{"compound": "GaN (gallium nitride)", "space_group": "P6_3/mmc, #194", "method": "r2SCANh", "remark": "doubtful: it includes the strain energy of another functional's geometry", "total energy per atom referenced to the wurtzite (B4) structure [meV per atom]": 625.1}